Relaxed structures from a DFT study of these cases:
- bulk polar (Pca21) Hf0.5Zr0.5O2; ordered alloy, stress-free
- bulk rock-salt TiN; stress-free
- a shorted capacitor of polar (Pca21) Hf0.5Zr0.5O2 (001) between Ti-ended TiN(111) electrodes; 8 cation planes thick, ordered alloy, rock-salt TiN strained to fit the film, abrupt single-domain model

They can include metastable forms, forms that only their symmetry keeps from distorting, and reference structures, such as a clean host or a free molecule. Many lattices were held, and may come from another functional. Learned potentials proposed many of the starting structures, and made any amorphous part.

A periodic stack of film and electrode (24 Hf, 33 N, 93 O, 40 Ti and 24 Zr atoms), relaxed in r2SCAN+rVV10 with its third lattice vector free:
214
Lattice="5.2453 0 0 0.0046 15.1053 0 0.7722 7.2303 29.9514" pbc="T T T"
Zr 2.608 12.502 0.043
O 0.835 1.442 0.707
O 3.494 5.88 0.675
O 0.867 6.503 0.735
O 3.464 0.777 0.812
O 3.513 10.908 0.808
O 0.874 11.465 0.762
O 4.105 3.431 1.033
O 1.472 3.864 1.047
O 4.126 8.487 1.113
O 1.48 13.895 1.093
O 1.484 8.882 1.212
O 4.155 13.539 1.177
Hf 0.208 2.462 2.401
Zr 2.833 4.839 2.392
Hf 0.246 7.512 2.467
Zr 2.855 9.86 2.504
Hf 0.231 12.528 2.461
Zr 2.85 14.894 2.488
O 4.587 0.825 3.248
O 1.938 1.469 3.184
O 4.596 5.84 3.184
O 1.969 6.503 3.201
O 1.989 11.553 3.212
O 4.626 10.867 3.253
O 3.878 3.471 3.64
O 1.24 3.83 3.648
O 3.918 8.482 3.708
O 1.273 8.865 3.746
O 3.909 13.521 3.726
O 1.252 13.897 3.704
Hf 5.141 4.808 4.945
Zr 2.519 2.454 4.954
Zr 2.526 7.486 5.002
Hf 5.152 9.843 5.015
Zr 2.527 12.529 5.011
Hf 5.141 14.881 4.995
O 0.769 1.447 5.726
O 3.401 5.791 5.692
O 0.766 6.478 5.729
O 3.392 10.823 5.713
O 3.387 15.86 5.7
O 0.773 11.516 5.755
O 4.11 3.436 6.207
O 1.463 3.824 6.206
O 4.105 8.471 6.258
O 1.465 8.853 6.27
O 4.105 13.507 6.267
O 1.458 13.896 6.255
Hf 0.227 2.465 7.498
Zr 2.844 4.806 7.496
Hf 0.237 7.505 7.518
Zr 2.852 9.864 7.534
Hf 0.24 12.546 7.536
Zr 2.854 14.888 7.525
O 4.599 5.833 8.249
O 1.979 6.509 8.241
O 1.994 11.565 8.243
O 4.607 15.888 8.249
O 1.989 16.593 8.211
O 4.623 10.852 8.255
O 3.908 3.45 8.748
O 1.267 3.839 8.748
O 3.92 8.489 8.79
O 1.276 8.867 8.8
O 3.922 13.517 8.806
O 1.279 13.915 8.801
Zr 2.528 2.428 10.042
Hf 5.151 4.809 10.01
Zr 2.537 7.501 10.051
Hf 5.147 9.842 10.051
Zr 2.514 12.559 10.081
Hf 5.119 14.87 10.068
O 0.73 16.584 10.713
O 3.421 5.823 10.777
O 0.789 6.47 10.822
O 3.398 10.833 10.767
O 0.771 11.521 10.772
O 3.408 15.875 10.809
O 4.096 3.466 11.257
O 1.455 3.837 11.281
O 4.123 8.475 11.329
O 1.476 8.856 11.335
O 1.423 13.907 11.341
O 4.072 13.513 11.36
Zr 2.846 4.812 12.545
Hf 5.46 17.582 12.515
Hf 5.513 7.509 12.58
Zr 2.875 9.872 12.585
Hf 5.473 12.522 12.578
Zr 2.83 14.837 12.704
O 1.947 16.617 13.095
O 4.651 10.794 13.32
O 1.991 11.546 13.313
O 4.605 5.867 13.398
O 1.981 6.479 13.379
O 4.527 16.017 13.503
O 3.953 3.478 13.746
O 1.32 3.789 13.82
O 3.973 8.452 13.865
O 1.352 8.862 13.888
O 3.974 13.374 13.881
O 1.174 13.899 13.855
Zr 2.624 17.302 14.929
Hf 5.182 4.717 15.04
Zr 2.565 7.528 15.149
Hf 5.127 9.793 15.116
Zr 2.416 12.679 15.135
Hf 4.844 14.824 15.193
O 3.742 11.127 15.949
O 1.01 16.263 15.896
O 1.218 6.092 16.042
O 1.118 11.199 16.016
O 3.872 6.122 16.137
O 3.908 18.7 16.186
O 1.304 18.655 16.342
O 1.268 8.604 16.405
O 3.933 8.648 16.396
O 0.983 13.671 16.4
O 3.767 16.249 16.469
O 3.697 13.615 16.562
Hf 5.234 7.215 17.331
Zr 2.216 15.099 17.296
Zr 2.581 4.843 17.351
Hf 5.185 17.549 17.422
Zr 2.477 10.131 17.532
Hf 5.035 12.136 17.484
N 0.665 10.368 18.661
N 3.332 11.743 18.738
N 0.765 16.123 18.726
O 3.26 8.796 18.888
O 0.636 13.259 18.967
O 3.26 14.725 19.002
Ti 1.429 5.695 19.98
Ti 4.03 7.284 20.022
Ti 1.487 8.766 20.022
Ti 4.299 10.275 19.975
Ti 1.618 11.712 20.026
Ti 1.524 17.714 20.024
Ti 4.105 19.275 19.967
Ti 4.071 13.177 20.117
Ti 1.476 14.807 20.122
Ti 4.25 16.211 20.051
N 4.959 5.709 21.084
N 2.317 7.183 21.118
N 5.037 17.771 21.148
N 2.384 19.294 21.107
N 4.981 8.719 21.175
N 2.399 10.228 21.192
N 5.037 11.738 21.226
N 5.002 14.741 21.246
N 2.408 16.253 21.198
N 2.377 13.252 21.263
Ti 3.242 5.684 22.296
Ti 0.621 7.203 22.318
Ti 3.269 17.782 22.317
Ti 0.634 19.292 22.295
Ti 3.22 8.708 22.354
Ti 5.821 10.233 22.401
Ti 3.255 11.711 22.428
Ti 0.664 13.228 22.409
Ti 3.28 14.778 22.419
Ti 0.652 16.286 22.413
N 4.134 19.297 23.544
N 1.489 5.701 23.554
N 4.104 7.208 23.569
N 1.487 8.717 23.586
N 4.121 10.212 23.625
N 1.507 11.728 23.633
N 4.133 13.241 23.637
N 1.508 14.758 23.639
N 4.138 16.268 23.615
N 1.528 17.785 23.579
Ti 2.361 7.2 24.816
Ti 5.003 8.715 24.83
Ti 2.385 10.217 24.846
Ti 5 17.772 24.817
Ti 2.38 19.305 24.787
Ti 4.968 20.81 24.783
Ti 4.994 11.729 24.891
Ti 2.385 13.255 24.886
Ti 5.012 14.752 24.9
Ti 2.407 16.257 24.855
N 5.834 7.213 26.018
N 3.224 8.707 26.04
N 3.286 17.796 25.982
N 5.913 19.291 25.951
N 3.239 20.795 25.969
N 5.901 10.229 26.055
N 3.272 11.716 26.105
N 5.863 13.258 26.083
N 3.255 14.759 26.073
N 5.876 16.266 26.06
Ti 4.186 19.3 27.042
Ti 4.036 7.185 27.136
Ti 1.52 11.763 27.135
Ti 1.56 17.781 27.077
Ti 1.504 20.816 27.073
Ti 1.427 8.731 27.177
Ti 4.164 10.171 27.159
Ti 4.131 13.235 27.193
Ti 1.53 14.759 27.223
Ti 4.081 16.296 27.202
O 2.462 19.324 28.235
O 5.083 17.878 28.27
O 2.213 7.146 28.408
O 4.981 8.56 28.423
O 2.237 16.344 28.525
O 4.884 20.814 28.463
Zr 3.342 9.633 29.876
Hf 5.955 12.137 29.913
Zr 3.309 14.724 29.891
Hf 5.974 17.073 29.942
Hf 5.874 22.215 29.853

A periodic stack of film and electrode (24 Hf, 33 N, 93 O, 40 Ti and 24 Zr atoms), relaxed in r2SCAN+rVV10 with its third lattice vector free:
214
Lattice="5.2453 0 0 0.0046 15.1053 0 -1.5693 -5.8055 29.9649" pbc="T T T"
Hf 5.082 5.111 0.013
O 0.851 1.609 0.702
O 3.446 6.069 0.743
O 3.535 11.092 0.717
O 0.874 11.682 0.71
O 3.475 1.022 0.829
O 0.819 6.721 0.766
O 1.462 4.063 1.042
O 4.097 8.678 1.096
O 1.452 14.099 1.09
O 4.093 3.644 1.178
O 1.451 9.109 1.242
O 4.114 13.746 1.21
Hf 0.21 2.598 2.404
Hf 0.239 12.736 2.427
Zr 2.813 -0.042 2.473
Zr 2.799 5.036 2.451
Hf 0.204 7.726 2.477
Zr 2.867 10.086 2.462
O 1.942 1.652 3.206
O 4.562 6.053 3.221
O 1.926 6.704 3.232
O 4.624 11.08 3.235
O 1.987 11.755 3.199
O 4.566 1.011 3.273
O 3.85 3.679 3.706
O 1.207 4.009 3.655
O 3.891 8.704 3.705
O 3.89 13.723 3.739
O 1.235 14.09 3.709
O 1.256 9.071 3.754
Hf -0.129 -0.035 5.002
Zr 2.506 2.646 4.971
Hf -0.126 5 4.958
Zr 2.504 7.695 5.001
Hf -0.106 10.049 5.003
Zr 2.515 12.728 5.005
O 3.373 0.958 5.735
O 3.386 6.001 5.719
O 3.381 11.03 5.722
O 0.75 1.634 5.753
O 0.754 6.673 5.756
O 0.76 11.712 5.764
O 4.094 3.641 6.242
O 1.448 4.017 6.222
O 1.441 -1.017 6.263
O 4.094 8.679 6.263
O 1.451 9.054 6.281
O 4.089 13.705 6.282
Zr 2.827 -0.021 7.533
Hf 0.207 2.661 7.51
Zr 2.825 5.009 7.503
Hf 0.219 7.703 7.519
Zr 2.839 10.061 7.532
Hf 0.224 12.742 7.538
O 1.959 1.676 8.244
O 4.575 0.993 8.287
O 4.577 6.042 8.274
O 1.955 6.704 8.27
O 4.601 11.06 8.281
O 1.976 11.755 8.26
O 3.896 -1.384 8.817
O 1.25 -0.999 8.808
O 3.885 3.658 8.768
O 1.245 4.032 8.766
O 3.9 8.694 8.805
O 1.258 9.064 8.813
Zr 2.513 2.633 10.049
Hf -0.11 5.016 10.02
Hf -0.144 -0.031 10.074
Zr 2.518 7.699 10.057
Hf -0.111 10.04 10.058
Zr 2.508 12.748 10.08
O 3.388 0.982 10.848
O 0.719 1.665 10.761
O 3.404 6.027 10.794
O 3.396 11.04 10.806
O 0.764 11.711 10.795
O 0.778 6.668 10.853
O 1.424 -1.008 11.339
O 4.087 3.673 11.268
O 1.445 4.029 11.302
O 4.064 -1.384 11.37
O 4.116 8.679 11.354
O 1.471 9.055 11.356
Hf 0.195 2.691 12.532
Hf 0.218 -2.382 12.576
Zr 2.838 5.017 12.556
Hf 0.266 7.717 12.603
Zr 2.881 10.053 12.606
Zr 2.804 -0.057 12.702
O 1.897 1.701 13.175
O 1.981 11.738 13.342
O -0.652 6.065 13.391
O 1.965 6.679 13.421
O -0.611 11.013 13.372
O 4.485 1.121 13.524
O 1.169 -1 13.836
O 3.935 3.676 13.752
O 1.311 4.003 13.841
O 3.966 -1.516 13.882
O 3.987 8.649 13.907
O 1.361 9.079 13.913
Zr 2.574 2.464 14.979
Zr 2.432 -2.25 15.11
Hf -0.062 4.968 15.054
Hf -0.108 10.002 15.14
Hf -0.419 -0.047 15.179
Zr 2.537 7.713 15.186
O 0.981 1.348 15.989
O 3.829 11.369 16.039
O 1.249 6.271 16.101
O 3.885 6.353 16.137
O 1.182 11.382 16.086
O 3.902 3.842 16.155
O 0.982 -1.252 16.32
O 1.297 3.742 16.367
O 1.228 8.848 16.445
O 3.896 8.861 16.424
O 3.746 1.376 16.475
O 3.713 -1.273 16.593
Zr 2.235 0.14 17.245
Hf -0.131 -2.685 17.426
Hf -0.125 2.728 17.443
Hf -0.026 7.444 17.392
Zr 2.582 5.074 17.45
Zr 2.577 10.172 17.539
O 3.438 -3.024 18.695
O 0.867 1.408 18.708
O 3.405 3.092 18.682
O 0.797 10.835 18.677
O 0.769 -1.426 18.846
O 3.346 0.078 18.96
Ti 1.716 3.11 20.006
Ti -0.993 4.605 19.962
Ti 1.612 6.164 19.996
Ti 1.569 9.2 20.049
Ti -0.956 10.625 20.007
Ti 1.671 -2.936 20.071
Ti -1.005 -1.429 20.111
Ti -1.025 1.599 20.089
Ti -1.035 7.622 20.067
Ti 1.582 0.079 20.152
N -0.103 3.107 21.148
N 2.51 4.626 21.148
N -0.125 6.128 21.105
N 2.46 7.653 21.112
N -0.108 -2.934 21.169
N 2.491 -1.417 21.217
N -0.151 0.088 21.224
N 2.493 1.608 21.197
N -0.158 9.136 21.154
N 2.516 10.649 21.173
Ti 0.734 4.627 22.305
Ti 3.374 6.118 22.327
Ti 0.753 7.627 22.331
Ti 3.357 9.144 22.338
Ti 0.723 10.662 22.349
Ti 3.372 -2.936 22.361
Ti 0.763 -1.421 22.4
Ti 3.388 0.1 22.382
Ti 0.759 1.61 22.385
Ti 3.365 3.125 22.371
N -1.003 -4.46 23.585
N 1.624 -2.941 23.593
N -0.996 -1.41 23.602
N 1.619 0.111 23.63
N -1.005 1.618 23.623
N 1.631 3.12 23.605
N -0.987 4.627 23.582
N 1.62 6.125 23.579
N -1.004 7.625 23.578
N 1.617 9.144 23.579
Ti 2.498 -4.443 24.797
Ti -0.139 -2.94 24.816
Ti 2.5 -1.411 24.82
Ti -0.118 3.12 24.822
Ti 2.489 4.632 24.836
Ti -0.132 6.138 24.843
Ti 2.509 7.636 24.811
Ti -0.112 9.115 24.807
Ti -0.139 0.11 24.882
Ti 2.495 1.6 24.897
N 0.746 -4.461 25.983
N 3.381 -2.935 25.954
N 0.75 -1.413 26.03
N 0.781 4.656 26.045
N 3.404 6.121 26.016
N 0.734 7.643 26.013
N 3.359 9.137 26.01
N 3.36 0.099 26.078
N 0.734 1.607 26.074
N 3.36 3.108 26.053
Ti -1.011 -4.424 27.089
Ti 1.696 -2.907 27.09
Ti -1.065 -1.481 27.129
Ti -0.941 4.54 27.116
Ti 1.711 6.259 27.113
Ti 1.677 0.01 27.211
Ti -0.963 1.669 27.243
Ti 1.519 3.133 27.203
Ti -1.094 7.65 27.201
Ti 1.568 9.122 27.18
O -0.078 -2.988 28.238
O 2.51 -4.46 28.354
N 2.434 -1.569 28.41
O -0.225 9.187 28.376
N -0.181 3.193 28.49
N 2.485 7.748 28.473
Hf 3.479 9.287 29.827
Zr 1.051 -3.17 29.936
Zr 0.897 1.914 29.933
Hf 3.679 4.231 29.933
Zr 1.045 6.888 29.939
